| Crystal | Case | Method | Remark | Result |
|---|---|---|---|---|
| non-crystalline In–Ga–Zn oxide with [In]:[Ga]:[Zn] = 1:4:1 | In atom (with a share of the trapped electrons; neighbours O at 2.08, 2.11, 2.26 and 2.34 Å; nearest metal Ga at 2.62 Å; 5.64 Å from the defect) at interstitial H (charge -1; as a hydroxyl; nearest metals Zn at 2.4 Å, Ga at 2.4 Å, Ga at 2.4 Å, Ga at 2.5 Å and Ga at 2.7 Å) | r²SCAN | a learned potential made the glass; metals trap two of the electrons, and in HSE06 such forms are almost never as stable as charge +1; includes a lasting rearrangement of the glass | increase in s-electron count within the atomic sphere relative to the same atom without the defect 0.10 |
| amorphous In-Ga oxide (In:Ga = 1:5) | Ga atom (bonded to 4 O; 2.68 Å from the defect) at interstitial H (charge -1; as H on metal; nearest metals Ga at 1.5 Å, Ga at 2.7 Å, Ga at 2.9 Å, In at 3.2 Å and Ga at 3.3 Å) | LAK on r2SCAN geometries | such values missed their lab check; a learned potential made the glass; usually not the lowest form at this charge; includes a lasting rearrangement of the glass | NQCC C_Q for Ga-71 -21.5 MHz |
| beta-Ga2O3 | niobium at the gallium position (Nb_Ga), Ga(oct) site, q = +1, 1 unpaired electron, phonon scattering by free carriers omitted, 1×10^20 cm^-3 defects | PBEsol (partly with r2SCAN force constants) + T-matrix and Boltzmann transport | the same calculation in r2SCAN missed its lab check on dopants that give free carriers; the defect's scattering is probably a little low; leaves out scattering by the defect's spin or reorientation | mean defect-induced phonon scattering rate at 1.5 THz 0.81 ns⁻¹; mean defect-induced phonon scattering rate at 2 THz 5.4 ns⁻¹; mean defect-induced phonon scattering rate at 3 THz 53 ns⁻¹; mean defect-induced phonon scattering rate at 4 THz 42 ns⁻¹; mean defect-induced phonon scattering rate at 6 THz 32 ns⁻¹ |
| HCOOH* → HCOO* + H* on Ru(0001) precovered with 5.9 Cl/nm² | 1.02 nm² surface supercell | harmonic transition-state theory on optB88-vdW//rev-vdW-DF2 | the same calculation in rev-vdW-DF2 missed its lab check on clean surfaces' barriers; any barrier to entering the layer is left out | log10(sr) at 300 °C, with sr the reactive sticking coefficient without blocking by the layer 0.0 |
| amorphous Ga-Zn oxide (Ga:Zn = 2:1) | O atom (bonded to 3 Ga and 1 Zn; 3.14 Å from the defect) at an O vacancy holding one H (charge -1; as H on metal; the missing O was bonded to 3 Ga; nearest metals Ga at 1.2 Å, Ga at 1.8 Å, Ga at 2.8 Å, Ga at 2.9 Å and Zn at 3.5 Å) | r²SCAN | such values missed their lab check; a learned potential made the glass; metals trap two of the electrons; the sign means little, as η is near 1 | oxygen-17 quadrupolar coupling C_Q 2.89 MHz; asymmetry parameter of the nuclear quadrupole interaction 0.95 |
| substitutional silicon (Si_Hf) near the interface in an amorphous HfO2-on-In3GaZn2O8 stack, both layers amorphous | interface 1, depth 2.5 Å into a-HfO2, 8 oxygen neighbors | r²SCAN | one site in one model; involves a charge at which the stack's own anions bond to each other; not converged with the cell's size; the same calculation in HSE06 missed its lab check | effective electron correlation energy, U_eff, of the defect in charge state +3 0.23 eV; effective electron correlation energy, U_eff, of the defect in charge state +2 0.61 eV; effective electron correlation energy, U_eff, of the defect in charge state +1 -0.09 eV |
| α-cristobalite SiO2(101) with 4.9 Q³ silanols/nm² | C atom (in C8H17FeN2; bonded to 3 H and C; C-C 1.50 Å) of the adsorbed product of the step O-H* + Fe(iPr-amd)2 → O-Fe(iPr-amd)* + HiPr-amd (iPr-amd = N,N'-diisopropylacetamidinato), coverage = 0.61/nm2 | r2SCAN ΔSCF on r2SCAN+rVV10 geometries | not checked against measurements; the product may have lower forms | C 1s initial-state shift vs. C bound to 4 H in CH4(g) 1.38 eV |
| amorphous AlOF | ligand transfer F* + SiHCl(CH3)2 → H* + SiFCl(CH3)2, which hands H to a top Al atom (originally bonded to 4 F and 2 O), 1.39 nm² cell | RPBE//r2SCAN+rVV10 | r2SCAN+rVV10 missed its lab check on barriers; a lower path may exist; includes a rearrangement after desorption; one site of one small amorphous model; the barrier may be largely the molecule's release from another site; the starting site has a lower form | Ea,overall (largest rise from any state to a later one, incl. desorption) 1.94 eV |
| (100)-(2×1) Si0.5Ge0.5 with one H on each dimer atom | etch step H(g) → H (on its neighbour Si), with the surface's Ge-Si parted (the first reaction of H• near the Ge-Si back bond of (*Si)2GeH2; once the site has reacted with 1 H2), near the site: one Si atom starts bonded to Si at 2.36, Ge at 2.38, Ge at 2.39, Ge at 2.40 Å, 1.22 nm² cell | r2SCAN+rVV10 | this method missed its lab check on barriers; another bond may react more easily; no saddle was found; one random arrangement of the alloy; semilocal DFT tends to lower or remove radicals' barriers | ETS − EIS 0.00 eV |
| unsupported 6-cation-layer ZrO2 (010) slab cleaved from the centrosymmetric orthorhombic Pbcn phase | indices for (a, b, c) = (5.0, 5.6, 5.2) Å, 2 H2O(ads) per 26 Å² on each side | HSE06 on r2SCAN+rVV10 geometries | not checked against measurements; the Pbcn crystal isn't quite a minimum; it may have no barrier to the lower form; sensitive to the arrangement of H; only metastable | absolute value of the vacuum-level discontinuity across the film 0.01 eV |
| short-circuited Ir(111)/Hf0.5Zr0.5O2(111)/Ir(111) capacitor with the film in the ferroelectric Pca2_1 phase | 6 cation planes thick, ordered alloy, fcc Ir strained to fit the film, abrupt single-domain model, polarization counted from cubic fluorite, with 1 O removed for each outermost cation at its top interface, polarized toward the top interface | HSE06 band edges on the r2SCAN+rVV10 line-up | this method missed its lab check | electron injection barrier at the electrode from which the polarization points away 2.41 eV; electron SBH at the interface on the head side of the polarization vector 1.75 eV; EF − EV at the interface that the polarisation points away from 3.30 eV; hole SBH at the interface on the head side of the polarization vector 3.95 eV |
| 4H-SiC | osmium at the silicon position (Os_Si), 4H polytype, charge +2, spin 1, on the quasi-cubic site of Si, about C3v symmetry, nucleus: C with 4 Si at 1.88 to 1.92 Å, 3.1 Å from the atom with the most spin | DD-PBE0 on HSE06 geometries | - | A_iso(¹³C) -1.52 MHz; anisotropic ¹³C HFC A_aniso (A∥ = A_iso + 2A_aniso) 0.42 MHz; net spin within the atom's Voronoi cell -0.004 electrons |